Crystal, Symmetry, Case, Theory, Remark, Result
NiHf, P21/m, -, vdW-DF-cx, without LO-TO splitting, highest phonon wavenumber at q = 0 (without LO–TO splitting) 235 1/cm
TiMoC, "Cm, no. 8", -, DFT (r2SCAN), -, average DOS within approximately ±0.2 eV of the Fermi level 0.436 states/eV per atom
Zr3O, "P6_322, no. 182", -, hybrid DFT (HSE06), -, computed Eg 0.0 eV
Sn2Pb5Si, "P3m1, no. 156", -, DFT-PBEsol, -, stiffness matrix element C33 60.96 GPa; stiffness matrix element C44 9.87 GPa; VRH Poisson's ratio 0.354; polycrystalline longitudinal elastic wave velocity vl 2.611 km s⁻¹; shear sound speed (polycrystalline) 1.241 km s⁻¹; θD from elastic constants 125.3 K
Mg3TiIr4, "P4/mmm, no. 123", -, DFT (r2SCAN), -, formation energy from the elements -0.6 eV atom⁻¹
Sr3PbSe4, P4/mmm, +0.5% biaxial strain in the (001) plane, SevenNet-0+D3(BJ) (machine-learned potential), -, V/N 30 Å³/atom
Rb2NaTa3O9, P-3m1, -, DFT (r2SCAN), -, computed Eg 2.6 eV
Cu2AgZn, "Pm, no. 6", -, PET-OMAD-S (machine-learned potential), -, formation energy from the elements 0.0 eV atom⁻¹
Ca3Hg2Ga, "P4/mmm, no. 123", -, hybrid DFT (HSE06), without LO-TO splitting, highest phonon wavenumber at q = 0 (without LO–TO splitting) 180 1/cm
Cu3Au-type ZnPt3, -, on the lattice of MnPt3, DFT-PBEsol, -, average DOS within approximately ±0.2 eV of the Fermi level 0.847 states/eV per atom; average band velocity magnitude at EF 4.497 10⁵ m/s
Mg2SiGeP3Bi, "P1, no. 1", -, DFT-PBEsol, -, average electron effective mass 0.27 m_0
CaZn2O3, "P6_3mc, no. 186", -, DFT-PBEsol, doubtful, one-third of the trace of the high-frequency dielectric tensor 4.431; direction-averaged lattice contribution to the thermal conductivity at 300 K 11.22 W/m·K; phonon thermal conductivity perpendicular to the c-axis at 300 K 13.12 W/m·K; c-axis lattice thermal conductivity at 300 K 7.439 W/m·K; average lattice thermal conductivity of the isotopically pure crystal at 300 K 11.63 W/m·K; directionally averaged long-wavelength refractive index 2.105
GaAl2P3, "Immm, no. 71", on the lattice of GaAl2As3, hybrid DFT (HSE06), -, average DOS within approximately ±0.2 eV of the Fermi level 0.421 states/eV per atom
Ba2PI, R3m, -, DFT-PBEsol, without LO-TO splitting, highest phonon wavenumber at q = 0 (without LO–TO splitting) 217 1/cm
Zr2HfN, "Immm, no. 71", -, hybrid DFT (HSE06), doubtful: it includes the strain energy of another functional's geometry, formation energy from the elements -1.0 eV atom⁻¹
In2GaPSb2, "Cm, no. 8", -, DFT (r2SCAN), -, Γ-point frequency of the computational cell's topmost phonon branch 335.7 1/cm
LaRuRh, "Imma, no. 74", -, hybrid DFT (HSE06), without LO-TO splitting, highest phonon wavenumber at q = 0 (without LO–TO splitting) 264 1/cm
LuCuGe, "P6_3/mmc, no. 194", on the lattice of LuCuSi, DFT (r2SCAN), without LO-TO splitting, highest phonon wavenumber at q = 0 (without LO–TO splitting) 279 1/cm
Al2SSe2, Imm2, -, DFT (LDA), -, V/N 23 Å³/atom
CaZrBi2, R-3m, -, r²SCAN+SOC, doubtful: it includes the strain energy of another functional's geometry, formation energy from the elements -0.7 eV atom⁻¹
CsPdBr3, "C2/m, no. 12", -, DFT-PBEsol, -, V/N 36 Å³/atom
AlB2N2P, "I-4m2, no. 119", -1.5% uniaxial strain along [110], hybrid DFT (HSE06), -, computed Eg 2.0 eV
Ti2NiH2, "I4/mmm, no. 139", -, hybrid DFT (HSE06), doubtful: it relaxed to a cell whose proportions differ from the given one's by over 8%, computed Eg 0.0 eV
Zn5S4Te, "I-4m2, no. 119", -, DFT (r2SCAN), without LO-TO splitting, highest phonon wavenumber at q = 0 (without LO–TO splitting) 321 1/cm